First-principles data

[HSE06] SrCdSi (P6_3/mmc): formation enthalpy = -0.38 eV atom⁻¹
[HSEsol] LiTiPtAl (F-43m): computed band gap = 1.67 eV
[r²SCAN] InAl3N2As2 (P3m1), +3.6% shear strain between [1-100] and [11-20]: avg. NN distance r_NN = 2.143 Å, shortest N–neighbor distance in the first coordination shell = 1.877 Å, first-shell N bond distance (max.) = 2.271 Å
[LDA] In2SnPb (I-4m2), +2% uniaxial strain along [010], other dimensions held (remark: without LO-TO splitting): highest Γ-point phonon frequency = 99 cm-1
[PET-OMat-S (machine-learned potential)] Zr2AuGa (Pmmm): volume = 19.3 Å³ per atom
[AM05] Sn2CN4 (Aea2) (remark: doubtful): hole effective mass m_h* harmonically averaged over directions = 2.660 m₀
[r²SCAN] cubic perovskite CaSnO3 (Pm-3m): min. optical phonon freq. at Γ (imag. as negative) = -127.3 cm-1
[PBEsol+D3] Mg2ZnSTe2 (Imm2): computed band gap = 1.77 eV
[r2SCAN+D3(BJ)] HfZrS3Te (Cm), -0.75% biaxial strain in the (100) plane (remark: without LO-TO splitting): highest Γ-point phonon frequency = 316 cm-1
[PET-OMat-S (machine-learned potential)] TiPt5P (P4/mmm) (remark: without LO-TO splitting): highest Γ-point phonon frequency = 325 cm-1
[HSE12s] MgYAl4 (P-3m1): electronic DOS in a window of about ±0.4 eV centered on the Fermi energy = 0.398 states/eV per atom
[WC] K2NaSbS2Se2 (Fmm2): m_e* = 0.75 m₀
[RPA@r2SCAN] BaCa2Zn3O3S3 (R3): mixing energy relative to BaZnOS and CaZnOS in the P3m1 structure = -12.03 meV per atom
[r2SCAN+rVV10] Sc2NiBi (Amm2): volume = 20.8 Å³ per atom
[LDA] CrAuTe4 (P2/m) (remark: not the ground state): electronic DOS in a window of about ±0.2 eV centered on the Fermi energy = 0.332 states/eV per atom, spin polarisation in the vicinity of the Fermi level = -31.55 %, maximum atom-resolved spin moment = 2.838 μB
[GGA-PBEsol] Ti2RuAgAl2 (P-6m2): electronic DOS in a window of about ±0.2 eV centered on the Fermi energy = 0.604 states/eV per atom, G_H = 47.22 GPa, E_VRH = 128.0 GPa, elastic constant C11 = 257.4 GPa, elastic constant C12 = 132.6 GPa, elastic constant C13 = 90.27 GPa
[r²SCAN] GaAl3As2BiSb (Cm): formation enthalpy = -0.31 eV atom⁻¹
[HSE06] Ca6SnPbNF (F-43m): computed band gap = 0.63 eV
[HSE06] Ge4SnSSe4 (R3m), +0.75% strain applied along the [1-100] axis: volume = 23.8 Å³ per atom
[r2SCAN+rVV10] Zr3Te3SSe2 (Cm): computed band gap = 0.00 eV
[rev-vdW-DF2] Cs3Ag2Cl (P4/mmm): min. optical phonon freq. at Γ (imag. as negative) = 24.89 cm-1
[optPBE-vdW] CrMn2Ni (P4/mmm), -0.75% uniaxial strain along [100] (remark: doubtful): electronic DOS in a window of about ±0.2 eV centered on the Fermi energy = 0.910 states/eV per atom, ⟨v_F⟩ = 2.126 10⁵ m/s, spin polarisation in the vicinity of the Fermi level = -48.09 %, maximum atom-resolved spin moment = 2.696 μB, E_strain = 0.256 meV per atom, uniaxial stress (tension positive) = -0.741 GPa
[SevenNet-l3i5 (machine-learned potential)] RbSr2O6I (R-3): G_H = 26.29 GPa, E_VRH = 67.52 GPa, elastic constant C11 = 104.9 GPa, elastic constant C12 = 41.91 GPa, elastic constant C13 = 20.15 GPa, elastic constant C33 = 98.00 GPa
[SevenNet-l3i5 (machine-learned potential)] LiZr3 (Pmmn): formation enthalpy = 0.13 eV atom⁻¹